Computed values

## Ba$_{5}$CaSr$_{2}$Ta$_{4}$O$_{18}$ (P$\bar{6}$, #174)
GGA-PBEsol results
ε$_{∞}$ (isotropic average): 3.980
directionally averaged long-wavelength refractive index: 1.995
birefringence (n$_{e}$ − n$_{o}$): -0.108

## Ag$_{4}$SSe (P4mm, #99)
HSE results
formation energy: -0.16 eV atom⁻¹

## KClF (I4/mmm, #139)
PBEsol+D3(BJ) results
formation energy: -2.16 eV atom⁻¹

## CsYIn$_{2}$I$_{4}$Br$_{2}$ (P1, #1), under uniaxial strain of -1% in the [001] direction
GGA-PBEsol results
frequency of the lowest Γ-point optical mode (negative values denote imaginary frequencies): 24.59 cm-1
ε$_{∞}$ (isotropic average): 4.466
directionally averaged long-wavelength refractive index: 2.113

## HfZn$_{2}$Si (P4/mmm, #123)
PET-OMat-S (machine-learned potential) results
frequency of the lowest Γ-point optical mode (negative values denote imaginary frequencies): 100.2 cm-1

## MgZrN$_{2}$ (R$\bar{3}$m, #166), +2% biaxial strain parallel to (0001)
r²SCAN results
theoretical min. direct gap: 2.480 eV

## Si2N2O (Cmc21)
HSE results
theoretical E$_{gap}$: 6.61 eV

## PbGe$_{2}$Te$_{3}$ (Cm, #8)
r²SCAN results
remark: doubtful
ε(0): 46.1

## ScIn3GaN5 (R3m), -2.25% biaxial strain in the (0001) plane, other dimensions held
r²SCAN results
theoretical E$_{gap}$: 0.87 eV

## K$_{2}$TlInO$_{4}$ (P2/m, #10)
LDA results
atomic volume: 14.6 Å³/atom

## V$_{2}$W (P$\bar{3}$m1, #164)
AM05 results
N(E) within ~0.4 eV of E$_{F}$: 1.162 states/eV per atom

## In$_{4}$As$_{2}$PSb (I$\bar{4}$, #82), +1% biaxial strain parallel to (001)
HSE results
theoretical min. direct gap: 0.386 eV
strain-induced change in total energy: 1.385 meV per atom
average of the two in-plane principal stresses (tension taken as positive): 0.776 GPa

## ScZrP2 (R-3m)
LDA results
formation energy: -1.55 eV atom⁻¹

## Cd$_{2}$HgZn$_{2}$S$_{5}$ (R3m, #160)
GGA-PBEsol results
directionally averaged hole effective mass (harmonic mean): 0.325 m₀
shear modulus (VRH average): 21.24 GPa
Hill-averaged Young's modulus: 57.51 GPa
second-order elastic constant C$_{11}$: 91.10 GPa
second-order elastic constant C$_{12}$: 51.10 GPa

## Rb$_{2}$YbCl$_{4}$ (I4/mmm, #139)
HSE results
theoretical E$_{gap}$: 2.56 eV

## HfZrSnS6 (R3), at 0.5 GPa
LDA results
atomic volume: 21.0 Å³/atom